DFT results

Zr₃AlC₂ MAX phase, S substitutional on C (SC), 1 of 12 replaced
functional: hybrid DFT (HSE06)
density of states within about 0.4 eV of the Fermi energy: 0.236 states/eV per atom

Rh₈Al₇Sb (space group Fd3̄m, no. 227), distant pair
functional: vdW-DF-cx
density of states within about 0.4 eV of the Fermi energy: 0.542 states/eV per atom

Ba₂Sr₃In₅Sn (space group P6̄m2, no. 187), neutral Sn-on-In antisite defect (SnIn) (10-fold site), 33-site supercell
functional: N12
density of states within about 0.4 eV of the Fermi energy: 0.488 states/eV per atom

AgCu₁₅Al₄ (space group P4/mmm, no. 123), Cd substitutional on Al (CdAl) (site 1 of 2), dopant: Cd, 12.5%
functional: MS-B86bl
density of states within about 0.4 eV of the Fermi energy: 0.291 states/eV per atom

Zr₆NO (space group R32, no. 155)
functional: r2SCAN+D3(BJ)-ATM
density of states within about 0.4 eV of the Fermi energy: 0.654 states/eV per atom

MnPd7 (space group Fm-3m), neutral Pd vacancy (next to 12 Pd), 32-atom cell
functional: hybrid DFT (HSE06)
remark: not the ground state
density of states within about 0.4 eV of the Fermi energy: 0.475 states/eV per atom
spin polarization near the Fermi level: -63.86 %
max. atomic spin moment ms: 4.512 Bohr magnetons

CrTaF₆ (space group P4/mmm, no. 123)
functional: DFT (LDA)
density of states within about 0.4 eV of the Fermi energy: 0.500 states/eV per atom
spin polarization near the Fermi level: 7.76 %
max. atomic spin moment ms: 3.214 Bohr magnetons

AgGaTe2 (space group R3m)
functional: optB88-vdW
remark: doubtful: the average over energy may be far from the value at the Fermi level itself, and can even change the other way
density of states within about 0.4 eV of the Fermi energy: 0.279 states/eV per atom

Ba₂CuO₃ (space group Immm, no. 71), Ta substitutional on Cu (TaCu), 1 of 5 replaced
functional: hybrid DFT (HSE06)
density of states within about 0.4 eV of the Fermi energy: 0.114 states/eV per atom

Ba₃AuGa (space group Fmmm, no. 69)
functional: DFT (PBEsol)
density of states within about 0.4 eV of the Fermi energy: 0.834 states/eV per atom

Fe7Pt (space group Im-3m)
functional: GAM
density of states within about 0.4 eV of the Fermi energy: 0.682 states/eV per atom
spin polarization near the Fermi level: -60.83 %
max. atomic spin moment ms: 2.860 Bohr magnetons

HfZr4NbN6 (space group P3m1)
functional: hybrid DFT (HSE06)
density of states within about 0.4 eV of the Fermi energy: 0.287 states/eV per atom

V₉Mo₂ (space group C2/m, no. 12)
functional: DFT (r2SCAN)
density of states within about 0.4 eV of the Fermi energy: 1.300 states/eV per atom

Ge6Si3C (space group I-4m2), Sn substituting for C, 1 in 5
functional: DFT (LDA)
density of states within about 0.4 eV of the Fermi energy: 0.056 states/eV per atom

Cu₁₀Sn₃ (space group P6₃/m, no. 176), Al substitutional on Sn (AlSn), 1 of 6 replaced
functional: hybrid DFT (HSE06)
remark: doubtful
density of states within about 0.4 eV of the Fermi energy: 0.177 states/eV per atom

ordered Sc₃SiTe₁.₅Se₀.₅ (space group P1̄, no. 2), neutral Sc-on-Si antisite defect (ScSi), 36-site supercell
functional: DFT (PBEsol)
density of states within about 0.4 eV of the Fermi energy: 0.534 states/eV per atom

Nb₆Mo₅Rh (space group C2/m, no. 12), neutral Rh-on-Mo antisite defect (RhMo) (site 2 of 3), 24-site supercell
functional: hybrid DFT (HSE06)
density of states within about 0.4 eV of the Fermi energy: 0.394 states/eV per atom

VSnSe₄ (space group P1̄, no. 2)
functional: HSE06+D3(BJ)
density of states within about 0.4 eV of the Fermi energy: 0.363 states/eV per atom
spin polarization near the Fermi level: 32.72 %
max. atomic spin moment ms: 1.815 Bohr magnetons

CaPt2In (space group P63/mmc), Zr substituting for Ca, 1 in 8
functional: DFT (r2SCAN)
density of states within about 0.4 eV of the Fermi energy: 0.410 states/eV per atom

Ca₂BiAs (space group P4/mmm, no. 123)
functional: DFT (LDA)
density of states within about 0.4 eV of the Fermi energy: 0.435 states/eV per atom

Y₃NiZn₂Al₃ (space group P6̄2m, no. 189)
functional: r2SCAN+rVV10
density of states within about 0.4 eV of the Fermi energy: 0.590 states/eV per atom

Ru₂Al₃ (space group I4/mmm, no. 139), As substitutional on Ru (AsRu), dopant: As, 25%
functional: DFT (r2SCAN)
density of states within about 0.4 eV of the Fermi energy: 0.205 states/eV per atom

HfCoAs (space group Pnma, no. 62), neutral Co vacancy (VCo), 24-site supercell
functional: BEEF-vdW
density of states within about 0.4 eV of the Fermi energy: 0.494 states/eV per atom

Y2SiS (space group I41/amd)
functional: r2SCAN+SOC
density of states within about 0.4 eV of the Fermi energy: 0.196 states/eV per atom

K3ZrNb2O9 (space group P-3m1)
functional: HISS
density of states within about 0.4 eV of the Fermi energy: 0.335 states/eV per atom

Mn2Pd4SnSb (space group R-3m), Cd substituting for Sb, 1 in 4
functional: DFT (r2SCAN)
density of states within about 0.4 eV of the Fermi energy: 0.386 states/eV per atom
spin polarization near the Fermi level: -10.46 %
net μ_spin per cell: 35.39 Bohr magnetons
max. atomic spin moment ms: 4.307 Bohr magnetons

CrSn2 (space group Fddd)
functional: AM05
remark: not the ground state
density of states within about 0.4 eV of the Fermi energy: 0.882 states/eV per atom
spin polarization near the Fermi level: 30.20 %
max. atomic spin moment ms: 2.872 Bohr magnetons

CoAl₄ (space group I4/mmm, no. 139), neutral Al-on-Co antisite defect (AlCo), 25-site supercell
functional: hybrid DFT (HSE06)
density of states within about 0.4 eV of the Fermi energy: 0.289 states/eV per atom

YAg2Al (space group Fm-3m), Au substituting for Ag, 1 in 32
functional: DFT (r2SCAN)
remark: doubtful: the k-mesh, or the interpolation on it, may be too coarse
density of states within about 0.4 eV of the Fermi energy: 0.436 states/eV per atom

Ti₂TaAl₉ (space group Fmmm, no. 69), neutral interstitial H (Hᵢ), 36-site supercell
functional: r2SCAN+rVV10
density of states within about 0.4 eV of the Fermi energy: 0.296 states/eV per atom

TiMnRuSi (space group F-43m), neutral C interstitial, 32-atom cell
functional: DFT (PBEsol)
density of states within about 0.4 eV of the Fermi energy: 0.721 states/eV per atom
net μ_spin per cell: 0.000 Bohr magnetons
max. atomic spin moment ms: 0.000 Bohr magnetons

ordered Hf₀.₃₇₅Zr₀.₆₂₅N (space group R3̄m, no. 166), Cl substitutional on N (ClN) (next to 3 Hf and 3 Zr), 1 of 16 replaced
functional: hybrid DFT (HSE06)
density of states within about 0.4 eV of the Fermi energy: 0.254 states/eV per atom